DFT results

We ran DFT-r2SCAN on fcc Cu(311) slab with a clean, flat surface (primitive surface mesh) and found that its top interlayer relaxation Δd12 (negative = contraction) is -13.9 %.
We ran DFT-r2SCAN on the clean, flat bcc Mo(111) surface (surface unit cell of area 155 Å²) and found that its top interlayer relaxation Δd12 (negative = contraction) is -20.7 %.
When atomically flat, clean B20 CoSi (111) surface with Si termination (termination with the outermost layer 0.24 Å above the (Co) layer beneath it, primitive surface unit cell) is calculated with DFT-r2SCAN, the top interlayer relaxation Δd12 (negative = contraction) is 146.7 %.
When atomically flat, clean C40 TaSi2 (10-11) surface with Si termination (terminated with the top layer 0.50 Å above the next (Si/Ta) layer, (1×1) surface cell) is calculated with DFT-r2SCAN, the top interlayer relaxation Δd12 (negative = contraction) is 11.6 %.